Task: estimate the r2SCAN+SOC result for β-Sn-type indium(III) antimonide(100) surface (11.6 Å thick film).
Answer: WF 4.48 eV
Experimentally, InSb (F-43m) has a work function of 4.77 eV (300 K, photoelectric emission).

Task: estimate the PBEsol result for monoclinic Nb₆C₅(110) surface [C2/m] (4.5 Å thick film).
Answer: WF 2.86 eV

Q: What does r²SCAN give for orthorhombic CaBi₂(001) surface [Cmcm] (11.3 Å thick film)?
A: The WF is 3.92 eV.

Q: What does PBEsol give for a (101̄0) slab of trigonal Nb₂C (niobium subcarbide) [P3̄m1] (8.1 Å thick film)?
A: The WF is 3.38 eV.

Q: What does PBE give for trigonal CaAl₂Si₂(112̄0) surface [P3̄m1] (6.2 Å thick film)?
A: The WF is 4.17 eV.

Task: estimate the PBE result for orthorhombic Ta₂W₂Mo(010) surface [Fmm2] (9.1 Å thick film).
Answer: WF 4.81 eV

Q: What does PBE give for rhombohedral CoAg(112̄0) surface [R3̄m] (6.8 Å thick film)?
A: The WF is 4.27 eV.

Task: estimate the revPBE result for NbRuSb half-Heusler(110) surface (4.4 Å thick film).
Answer: WF 3.79 eV

Q: What does PBE give for cubic NiCuSi(110) surface [F4̄3m] (9.5 Å thick film)?
A: The WF is 4.70 eV.

Q: What does PBEsol give for the (001) surface of WMo2Si6 [C222] (6.6 Å film)?
A: The WF is 4.32 eV.

Q: What does PBEsol give for the (101) surface of BaMn2P2 [I4/mmm] (3.6 Å film)?
A: The WF is 3.98 eV.

Task: estimate the PBEsol result for tetragonal CaNi₂Si₂(100) surface [I4/mmm] (3.9 Å thick film).
Answer: WF 3.96 eV

Task: estimate the PBEsol result for tetragonal GaSnTe₂(110) surface [P4/mmm] (9.1 Å thick film).
Answer: WF 4.64 eV

Task: estimate the PBE result for monoclinic titanium(II) oxide(010) surface (8.3 Å thick film).
Answer: WF 2.80 eV
Measurements on TiO (phase not stated) find a work function of 4.7 eV (photoemission spectroscopy).

Task: estimate the WC result for a (100) slab of orthorhombic PdS₂ (palladium disulfide) [Pbca] (8.3 Å thick film).
Answer: WF 5.25 eV

Q: What does PBE give for tetragonal La₂Ni₂In(100) surface [P4/mbm] (11.3 Å thick film)?
A: The WF is 2.65 eV.